HISS gives a (010) slab of monoclinic Ba<sub>2</sub>ZnSn [P2<sub>1</sub>/m, No. 11] (9.6 Å film) an E<sub>vac</sub> − E<sub>CBM</sub> of 2.26 eV.
DFT-r2SCAN gives a (001) slab of linzhiite (FeSi<sub>2</sub>) (5.1 Å film) a mean NN distance of 2.386 Å, a slab thickness between the outermost nuclei of 2.901 Å and a min. internuclear distance of 2.386 Å.
SOGGA gives monoclinic Ca<sub>2</sub>Ir<sub>2</sub>InSn<sub>3</sub> [Cm, No. 8] (remark: doubtful: it includes the strain energy of another functional's geometry) an E<sub>f</sub> of -0.58 eV per atom.
DFT-HSE06 gives SrMg2PtIn [I4mm] a D(E) averaged from about 0.4 eV below to about 0.4 eV above E<sub>F</sub> of 0.456 states/eV per atom.
optPBE-vdW gives a (100) slab of tetragonal CaRhCoP<sub>2</sub> [I-4m2, No. 119] (7.8 Å film) an E<sub>vac</sub> − E<sub>F</sub> of 4.30 eV.
DFT-PBEsol predicts that a (100) slab of orthorhombic AgAlTe<sub>2</sub> [Pmn2<sub>1</sub>, No. 31] (8.8 Å film) has a surface energy σ of 0.20 J/m².
DFT-HSE06 gives the point defect V<sub>Ag</sub> (q = 0) in cubic CaAgRhH<sub>6</sub> [F-43m, No. 216] (72-atom cell) a calculated largest energy gap near the Fermi level of 3.427 eV and a calculated energy separation between the highest filled and lowest empty states of 0.000 eV.
PBEsol+DMFT gives the point defect Ga<sub>Al</sub> in cubic WFe<sub>4</sub>Al [F-43m, No. 216] (1 in 4) a max. long-lived d moment (PM state) of 0.894 μB and a maximum short-time (τ = 0) d-shell moment of 1.985 μB.
DFT-HSE06 predicts that rhombohedral Ca<sub>4</sub>Ag<sub>3</sub>Bi [R-3m, No. 166] has a bulk modulus of 34 GPa.
DFT (LDA) gives a (100) slab of orthorhombic Zr<sub>2</sub>AlSi<sub>2</sub> [Immm, No. 71] (3.9 Å film) (remark: doubtful: it includes the strain energy of another functional's geometry) a surface energy σ of 1.98 J/m².
MACE-MPA-0 (machine-learned potential) gives the (100) surface of Sr2InSn [P21/m] (18.7 Å film) a surface energy σ of 0.56 J/m².
DFT-HSE06 predicts that a (001) slab of monoclinic Ca<sub>2</sub>BiF [P2<sub>1</sub>/c, No. 14] (6.9 Å film) has a calculated bandgap of 1.47 eV.
HSEsol predicts that the (001) surface of PtGeSb [P21/c] (11.7 Å film) has an E<sub>vac</sub> − E<sub>F</sub> of 4.72 eV.
DFT-PBEsol gives the point defect V<sub>O</sub> (q = 0) (next to 1 Al) in rhombohedral MgLuAlO<sub>4</sub> [R3m, No. 160] (28-atom cell, from the pure elements) a defect formation enthalpy ΔH<sub>f</sub> of 6.56 eV.
HISS gives Zr10NiSnSb4 [C2] a D(E) averaged from about 0.4 eV below to about 0.4 eV above E<sub>F</sub> of 0.567 states/eV per atom.
SOGGA gives triclinic Ga<sub>7</sub>Al<sub>3</sub> [P-1, No. 2] a D(E) averaged from about 0.4 eV below to about 0.4 eV above E<sub>F</sub> of 0.387 states/eV per atom.
DFT-HSE06 gives a (11-20) slab of rhombohedral HgZnS<sub>2</sub> [R3m, No. 160] (4.0 Å film) a mean NN distance of 2.320 Å, a slab thickness between the outermost nuclei of 2.536 Å and a min. internuclear distance of 2.260 Å.
DFT-r2SCAN gives the point defect V<sub>Zn</sub> (q = 0) in rhombohedral Zn<sub>2</sub>CrAl<sub>3</sub>O<sub>8</sub> [R-3m, No. 166] (28-atom cell) (remark: doubtful: the run may have ended in a false, metastable or unconverged electronic or spin state) a calculated largest energy gap near the Fermi level of 1.240 eV and a calculated energy separation between the highest filled and lowest empty states of 0.000 eV.
DFT-PBEsol gives the point defect Sb<sub>Te</sub> in triclinic ZnGaAlSe<sub>3</sub>Te [P1, No. 1] (1 in 5) a substitutional energy of 1.43 eV.
DFT-HSE06 predicts that monoclinic Al<sub>5</sub>Ga<sub>3</sub>Sb<sub>4</sub>As<sub>4</sub> [Cm, No. 8] has an a-axis length of 14.55 Å, a lattice parameter b of 8.413 Å, a unit cell dimension c of 8.475 Å, a calculated density of 4.414 g cm⁻³, a mean NN distance of 2.525 Å and an interaxial angle β in the conventional cell of 124.9 degrees.
DFT-PBEsol predicts that a (10-10) slab of hexagonal Sc<sub>2</sub>FeCo<sub>3</sub> [P6<sub>3</sub>/mmc, No. 194] (4.2 Å film) has a D(E) averaged from about 0.2 eV below to about 0.2 eV above E<sub>F</sub> of 1.333 states/eV per atom, a spin polarisation of the electronic states near the Fermi level of -52.85 % and a maximum local spin moment of 2.195 μB.
DFT-HSE06 predicts that the (001) surface of Ta11Ru [Immm] (6.9 Å film) has a calculated bandgap of 0.00 eV.
DFT-HSE06 predicts that the point defect Co<sub>Fe</sub> in tetragonal FeF<sub>3</sub> [I4<sub>1</sub>/amd, No. 141] (1 in 8) has a substitutional energy of 1.64 eV.
DFT-r2SCAN predicts that orthorhombic V<sub>6</sub>Mo<sub>5</sub>In [Immm, No. 71] has a volume per atom of 14.7 Å³/atom.